DFT results

crystal	space group	case	method	lattice thermal conductivity within one 100 nm grain (a) [W/(m K)]	lattice thermal conductivity within one 100 nm grain (b) [W/(m K)]	lattice thermal conductivity within one 100 nm grain (c) [W/(m K)]
O$_6$Pd$_2$Sn	C2/m	at T = 300 K	r2SCAN+rVV10	15	45	13